Simulation summary

| crystal | symmetry | theory | superconducting temperature by anisotropic Eliashberg theory in r2SCAN [K] | experiment |
|---|---|---|---|---|
| Ga4CuCa | Cmcm | anisotropic Eliashberg theory in r2SCAN | 1.7 | - |
| Pb2ZnZr6 | P-62m | anisotropic Eliashberg theory in r2SCAN | 1.1 | - |
| HoRh2Ge2 | I4/mmm | anisotropic Eliashberg theory in r2SCAN | 0.7 | - |
| GaCu3 | I4/mmm | anisotropic Eliashberg theory in r2SCAN | 0.0 | - |
| Sc4NbN5 | I4/m | anisotropic Eliashberg theory in r2SCAN | 8.9 | - |
| Sn2CuK | Cmcm | anisotropic Eliashberg theory in r2SCAN | 0.1 | - |
| Ti2HfN3 | Immm | anisotropic Eliashberg theory in r2SCAN | 11.4 | - |
| Mo2Sc | Fd-3m | anisotropic Eliashberg theory in r2SCAN | 3.0 | - |
| Hf2AlSi | Amm2 | anisotropic Eliashberg theory in r2SCAN | 0.0 | - |
| Pt7HoSi2 | I4/mmm | anisotropic Eliashberg theory in r2SCAN | 0.0 | - |
| Mo2C | P-31m | anisotropic Eliashberg theory in r2SCAN | 15.4 | Mo2C (phase not stated): superconducting temperature 2.78 K (possibly carbon-deficient) |
| Sc2Hf3N4 | C2/m | anisotropic Eliashberg theory in r2SCAN | 2.2 | - |
| Zr6N5 | C2/m | anisotropic Eliashberg theory in r2SCAN | 5.0 | - |
| GaPd3Nd4 | Pmm2 | anisotropic Eliashberg theory in r2SCAN | 1.3 | - |
| Ga3Cu7Li2 | I4/mmm | anisotropic Eliashberg theory in r2SCAN | 0.1 | - |
| CsCl-type PdCa | - | anisotropic Eliashberg theory in r2SCAN | 0.0 | - |
| NdRhGe3 | I4mm | anisotropic Eliashberg theory in r2SCAN | 0.4 | - |
| Ti4ZnN2 | Cmcm | anisotropic Eliashberg theory in r2SCAN | 0.0 | - |
| monoclinic Nb6C5 | C2/m | anisotropic Eliashberg theory in r2SCAN | 3.7 | Nb6C5 (phase not stated): superconducting temperature 8.3 K (NbC0.83 with ordered carbon vacancies) |
| ZnCu3Ti | Cmcm | anisotropic Eliashberg theory in r2SCAN | 0.0 | - |
| Ti2ZrO | Cmmm | anisotropic Eliashberg theory in r2SCAN | 0.2 | - |
| Zr3HfN4 | R-3m | anisotropic Eliashberg theory in r2SCAN | 13.4 | - |
| Sc5SbTe4 | R-3m | anisotropic Eliashberg theory in r2SCAN | 0.0 | - |
| GaPd2Ba | Pmmn | anisotropic Eliashberg theory in r2SCAN | 0.0 | - |
| NbTaB3 | Cmcm | anisotropic Eliashberg theory in r2SCAN | 1.4 | - |
| Tb2SeS | I41/amd | anisotropic Eliashberg theory in r2SCAN | 4.9 | - |
| Hf4AlC2 | Cmcm | anisotropic Eliashberg theory in r2SCAN | 0.1 | - |
| Cu3SeBr2 | Imm2 | anisotropic Eliashberg theory in r2SCAN | 0.0 | - |
| Pt7Sb | Fm-3m | anisotropic Eliashberg theory in r2SCAN | 2.1 | - |
| La4Pb2I3 | P-3m1 | anisotropic Eliashberg theory in r2SCAN | 0.0 | - |
| Cd4YBa | P6/mmm | anisotropic Eliashberg theory in r2SCAN | 0.8 | - |
| Zn3Pm | P63/mmc | anisotropic Eliashberg theory in r2SCAN | 2.4 | - |